Calculated properties

| Compound | Case | Theory | Remark | Result |
|---|---|---|---|---|
| O vacancy (V_O) in an unsupported SnO monolayer | - | rev-vdW-DF2 | a further charge may be stable | lowest-energy charge state for a mid-gap Fermi level 0.00 e |
| Cl on S's site with added H near the interface of amorphous HfO2 on monolayer MoS2 | 1.3 Å into the monolayer MoS2 from interface 1 | r²SCAN+rVV10 | one site in one model; not checked against measurements | H binding energy at fixed charge state q = +1 (free-atom reference, positive = bound) 3.00 eV; binding energy (positive if bound) relative to a free H atom (Fermi level at the VBM of monolayer MoS2) 4.35 eV; binding energy (positive if bound) relative to a free H atom (Fermi level at mid-gap of monolayer MoS2) 3.49 eV |